Calculated properties

| crystal | system | method | remark | log10 of the first-order rate constant in s⁻¹ for barrier crossing from the adsorbed state at 300 °C | log10 of the first-order rate constant in s⁻¹ for barrier crossing from the adsorbed state at 400 °C |
|---|---|---|---|---|---|
| α-cristobalite SiO2(101) with a single-silanol density of 4.9 nm⁻² | reaction O-InEt2* + H2O → O-InEt(OH)* + C2H6 (co-reactant's ligand exchange; following O-H* + InEt3 → O-InEt2* + C2H6; the grafted In is bonded to one O and one OH of the surface), 1.63 nm² cell | transition-state theory on HSE06-D3(BJ)//r²SCAN+rVV10 with a CCSD(T) cluster correction | r2SCAN+rVV10 missed its lab check on barriers | 1.6 | 3.1 |